Within AM05, a (11-20)-oriented surface of HgGa4As4S (R3m, #160) (slab thickness = 4.0 Å) (remark: doubtful: the cells may differ in a second way, such as a distortion that only some of them made, so their differences needn't come from the stated change) is found to have an IP of 5.30 eV.
A nanosheet of VSe2 (vanadium diselenide) (P-6m2, #187) (4-layer-thick film) was studied in r2SCAN+rVV10, where its IP equals 5.51 eV.
The (001) surface of CuNiSbS3 (P212121) (12.1 Å film) was studied in r2SCAN, where its IP equals 5.14 eV.
Within TASK, the (100) surface of K2AgAuS2 (C2/m) (12.1 Å film) is found to have an IP of 3.84 eV.
Within r2SCAN+SOC, the (110) surface of half-Heusler HfPtPb (F-43m) (4.5 Å film) is found to have an IP of 4.05 eV.
Within sX-LDA, the (100) surface of Na2CN2 (C2/m) (7.1 Å film) is found to have an IP of 4.62 eV.
Within r2SCAN, a (001)-oriented surface of indium zirconium chloride In2ZrCl6 (C2/m, #12) (slab thickness = 5.7 Å) is found to have an IP of 6.83 eV.
Within PBEsol, a (010)-oriented surface of gallium aluminum arsenide Ga2Al3As5 (Cm, #8) (slab thickness = 4.0 Å) is found to have an IP of 5.49 eV.